HfAu3 (Pmmn, orthorhombic), (111) top surface, current in that plane and perpendicular to [10-1], single crystal with fully diffuse surfaces, with the a axis shorter than b by r2SCAN + a Boltzmann size-effect model (remark: not checked against measurements; its bulk resistivity comes from a calculation that missed its lab check) -> thin-film resistivity at 295 K and 5 nm thickness 28.3 μΩ-cm, thin-film resistivity at 295 K and 10 nm thickness 22.9 μΩ-cm, thin-film resistivity at 295 K and 20 nm thickness 20.2 μΩ-cm
MoCo2B4 (Immm, orthorhombic), (111) top surface, current in that plane and perpendicular to [1-10], single crystal with fully diffuse surfaces by r2SCAN + a Boltzmann size-effect model (remark: not checked against measurements; its bulk resistivity comes from a calculation that missed its lab check) -> thin-film resistivity at 295 K and 5 nm thickness 38.2 μΩ-cm, thin-film resistivity at 295 K and 10 nm thickness 27.3 μΩ-cm, thin-film resistivity at 295 K and 20 nm thickness 21.3 μΩ-cm
Nb3B4 (Immm), averaged over orientations, single crystal with fully diffuse surfaces by PBEsol + a Boltzmann size-effect model (remark: not checked against measurements; its bulk resistivity comes from a calculation that missed its lab check) -> thin-film resistivity at 295 K and 5 nm thickness 18.7 μΩ-cm, thin-film resistivity at 295 K and 10 nm thickness 14.0 μΩ-cm, thin-film resistivity at 295 K and 20 nm thickness 11.4 μΩ-cm, thin-film resistivity at 295 K and 50 nm thickness 9.86 μΩ-cm
CoPtO2 (R-3m), (10-11) top surface, current in that plane and perpendicular to [-12-10], single crystal with fully diffuse surfaces by r2SCAN + a Boltzmann size-effect model (remark: not checked against measurements; its bulk resistivity comes from a calculation that missed its lab check) -> thin-film resistivity at 295 K and 5 nm thickness 33800 μΩ-cm, thin-film resistivity at 295 K and 10 nm thickness 22100 μΩ-cm, thin-film resistivity at 295 K and 20 nm thickness 15300 μΩ-cm
CaNiIn4 (Cmcm, orthorhombic), (110) top surface, current in that plane and perpendicular to [001], single crystal with fully diffuse surfaces by r2SCAN + a Boltzmann size-effect model (remark: not checked against measurements; its bulk resistivity comes from a calculation that missed its lab check) -> thin-film resistivity at 295 K and 5 nm thickness 42.5 μΩ-cm, thin-film resistivity at 295 K and 10 nm thickness 31.8 μΩ-cm, thin-film resistivity at 295 K and 20 nm thickness 26.0 μΩ-cm
Pd3Be (Cmcm, orthorhombic), averaged over orientations, single crystal with fully diffuse surfaces by r2SCAN + spin-orbit coupling + a Boltzmann size-effect model (remark: not checked against measurements; its bulk resistivity comes from a calculation that missed its lab check) -> thin-film resistivity at 295 K and 5 nm thickness 17.6 μΩ-cm, thin-film resistivity at 295 K and 10 nm thickness 12.1 μΩ-cm, thin-film resistivity at 295 K and 20 nm thickness 9.10 μΩ-cm, thin-film resistivity at 295 K and 50 nm thickness 7.16 μΩ-cm
MoPt2-type WPt2, averaged over orientations, single crystal with fully diffuse surfaces by r2SCAN + spin-orbit coupling + a Boltzmann size-effect model (remark: not checked against measurements; its bulk resistivity comes from a calculation that missed its lab check) -> thin-film resistivity at 295 K and 5 nm thickness 44.7 μΩ-cm, thin-film resistivity at 295 K and 10 nm thickness 36.8 μΩ-cm, thin-film resistivity at 295 K and 20 nm thickness 32.8 μΩ-cm, thin-film resistivity at 295 K and 50 nm thickness 30.5 μΩ-cm
Lu2Ni2In (Cmmm, orthorhombic), averaged over orientations, single crystal with fully diffuse surfaces, with the a axis shorter than b by r2SCAN + spin-orbit coupling + a Boltzmann size-effect model (remark: not checked against measurements; its bulk resistivity comes from a calculation that missed its lab check) -> thin-film resistivity at 295 K and 5 nm thickness 38.9 μΩ-cm, thin-film resistivity at 295 K and 10 nm thickness 29.4 μΩ-cm, thin-film resistivity at 295 K and 20 nm thickness 24.5 μΩ-cm, thin-film resistivity at 295 K and 50 nm thickness 21.7 μΩ-cm